Simulation summary

tetragonal GeHfSe₄ [I4₁/a] (uniaxial ε_[100] = +2.4%, ε⊥ = 0) was studied in DFT (r2SCAN), where its lowest optical phonon at the zone centre (negative if imaginary) equals 54.46 cm⁻¹.
Within DFT (r2SCAN), Zn3HgW2O8 [P1] (+1.2% uniaxial strain along [001]) is found to have a lowest optical phonon at the zone centre (negative if imaginary) of 29.55 cm⁻¹, a mean electronic relative permittivity of 6.149 and a long-wavelength refractive index (mean over directions) of 2.480.
Within DFT (PBEsol), GaAl4N2P3 [I-4m2] (-2.4% biaxial strain in the (001) plane) is found to have a lowest optical phonon at the zone centre (negative if imaginary) of 80.11 cm⁻¹.
Within hybrid DFT (HSE06), tetragonal Be₂CdHgS₄ [I4̄] is found to have a lowest optical phonon at the zone centre (negative if imaginary) of 62.42 cm⁻¹.
rhombohedral HfMg₂O₆Ti [R3] (uniaxial ε_[0001] = +1.5%, ε⊥ = 0) was studied in DFT (PBEsol), where its lowest optical phonon at the zone centre (negative if imaginary) equals 183.5 cm⁻¹, its mean electronic relative permittivity equals 4.721, its long-wavelength refractive index (mean over directions) equals 2.173 and its birefringence (extraordinary less ordinary index) equals -0.044.
Within AM05, Mg2SiGeP4 [I-4] is found to have a lowest optical phonon at the zone centre (negative if imaginary) of 108.6 cm⁻¹.
Within DFT (r2SCAN), orthorhombic Cu₆S₄Se₄SnW [Imm2] (ε_biax = +0.8% in the (010) plane) is found to have a lowest optical phonon at the zone centre (negative if imaginary) of 49.54 cm⁻¹.
hexagonal Al₃RhSc₃Sn₂ [P6̄2m] was studied in DFT (PBEsol), where its lowest optical phonon at the zone centre (negative if imaginary) equals 116.7 cm⁻¹, its resistivity from phonons at 300 K (in the basal plane) equals 29.78 μΩ cm, its resistivity from phonons at 300 K (along c) equals 32.22 μΩ cm, its electron-phonon coupling constant λ equals 0.213 and its electrons' mean free path at 300 K equals 9.337 nm.